Calculated properties

## wurtzite InN
DFT (r2SCAN) results
lowest Γ-point phonon frequency excluding acoustic modes (imaginary reported as negative): 87.04 cm^-1

## lonsdaleite (C) (P63/mmc), -1% biaxial strain in the (0001) plane
SCC-DFTB (tight binding) results
lowest Γ-point phonon frequency excluding acoustic modes (imaginary reported as negative): 576.3 cm^-1

## SrFe<sub>2</sub>ZrO<sub>6</sub> (R32, no. 155)
rigid-ion Morse (force field) results
lowest Γ-point phonon frequency excluding acoustic modes (imaginary reported as negative): -237.9 cm^-1

## Sn<sub>2</sub>Si<sub>3</sub>C<sub>5</sub> (Cm, no. 8)
MACE-MPA-0 (machine-learned potential) results
lowest Γ-point phonon frequency excluding acoustic modes (imaginary reported as negative): 106.7 cm^-1

## SnSe, 2D sheet
PW91 results
remark: doubtful: the cell's symmetry or starting geometry may have kept it from a lower structure
lowest Γ-point phonon frequency excluding acoustic modes (imaginary reported as negative): -32.48 cm^-1

## Ta<sub>2</sub>O<sub>5</sub> (Cmmm, no. 65), started as Cmmm
DFT (PBE) results
lowest Γ-point phonon frequency excluding acoustic modes (imaginary reported as negative): -37.79 cm^-1
ε<sub>∞</sub> (isotropic average): 5.354
experiment: Ta2O5 (phase not stated): electronic permittivity = 4.84 (refractive index squared)

## zinc-blende GaAs (F-43m), -4.5% uniaxial strain along [111], other dimensions held
PBE+D3(BJ) results
lowest Γ-point phonon frequency excluding acoustic modes (imaginary reported as negative): 276.7 cm^-1

## PdAu (R-3m, no. 166), +0.8% biaxial strain in the (0001) plane
EAM (force field) results
lowest Γ-point phonon frequency excluding acoustic modes (imaginary reported as negative): 71.44 cm^-1

## D019 Ti<sub>3</sub>Al, +3.6% shear strain between [0001] and [1-100]
DFT (r2SCAN) results
lowest Γ-point phonon frequency excluding acoustic modes (imaginary reported as negative): 154.2 cm^-1

## Ni<sub>2</sub>PCl (P-4m2, no. 115), +3% biaxial strain in the (001) plane, other dimensions held
DFT (PBE) results
lowest Γ-point phonon frequency excluding acoustic modes (imaginary reported as negative): 106.5 cm^-1

## B2 NiAl, +3.6% uniaxial strain along [001], other dimensions held
DFT (PBE) results
lowest Γ-point phonon frequency excluding acoustic modes (imaginary reported as negative): 276.8 cm^-1

## LaBi<sub>2</sub> (Cmmm, no. 65)
MACE-MPA-0 (machine-learned potential) results
lowest Γ-point phonon frequency excluding acoustic modes (imaginary reported as negative): 29.59 cm^-1

## BN, 2D sheet, +1.2% uniaxial strain along a shortest lattice vector
non-SCC DFTB+LJ (tight binding) results
lowest Γ-point phonon frequency excluding acoustic modes (imaginary reported as negative): 708.8 cm^-1

## wurtzite InSb
PBE+D3 results
lowest Γ-point phonon frequency excluding acoustic modes (imaginary reported as negative): 22.47 cm^-1

## CdZn3Te4 (P-43m)
DFT (PBEsol) results
lowest Γ-point phonon frequency excluding acoustic modes (imaginary reported as negative): 42.73 cm^-1
birefringence Δn (n<sub>e</sub> − n<sub>o</sub>): 0.000

## Li<sub>6</sub>O<sub>2</sub>ClBr (P4/mmm, no. 123), +3.6% uniaxial strain along [001], other dimensions held
DFT (PBE) results
lowest Γ-point phonon frequency excluding acoustic modes (imaginary reported as negative): 99.63 cm^-1
ε<sub>∞</sub> (isotropic average): 3.352
mean long-wavelength refractive index: 1.831
birefringence Δn (n<sub>e</sub> − n<sub>o</sub>): 0.008

## B<sub>2</sub>AsSb (P3m1, no. 156)
r2SCAN+rVV10 results
lowest Γ-point phonon frequency excluding acoustic modes (imaginary reported as negative): 110.6 cm^-1

## HfTiO<sub>4</sub> (I-4m2, no. 119), +2.4% biaxial strain in the (001) plane, other dimensions held
DFT (PBEsol) results
lowest Γ-point phonon frequency excluding acoustic modes (imaginary reported as negative): -214.3 cm^-1
ε<sub>∞</sub> (isotropic average): 5.475
mean long-wavelength refractive index: 2.340
birefringence Δn (n<sub>e</sub> − n<sub>o</sub>): -0.132
experiment: HfTiO4 (orthorhombic, Pbcn): refractive index = 2.2 (film, at 550 nm, annealed, XPS Hf:Ti 0.38:0.62)

## InGa7Te3Se5 (P3m1)
PET-MAD-S 1.6+D3(BJ) (machine-learned potential) results
lowest Γ-point phonon frequency excluding acoustic modes (imaginary reported as negative): 12.04 cm^-1

## NbCrN2 (P3m1)
PET-OMat-S (machine-learned potential) results
lowest Γ-point phonon frequency excluding acoustic modes (imaginary reported as negative): 127.1 cm^-1

## KMgBO<sub>3</sub> (P6<sub>3</sub>/mmc, no. 194)
r2SCAN+rVV10 results
lowest Γ-point phonon frequency excluding acoustic modes (imaginary reported as negative): 139.2 cm^-1

## YHfN<sub>2</sub> (P4/mmm, no. 123)
PET-OMat-S (machine-learned potential) results
lowest Γ-point phonon frequency excluding acoustic modes (imaginary reported as negative): 169.8 cm^-1

## Ti2CdPb (Pmmm), +1.5% biaxial strain in the (001) plane, other dimensions held
PET-OMAD-S (machine-learned potential) results
lowest Γ-point phonon frequency excluding acoustic modes (imaginary reported as negative): 66.05 cm^-1

## Ga<sub>3</sub>AlN<sub>2</sub>P<sub>2</sub> (P3m1, no. 156)
DFT (PBEsol) results
lowest Γ-point phonon frequency excluding acoustic modes (imaginary reported as negative): 64.40 cm^-1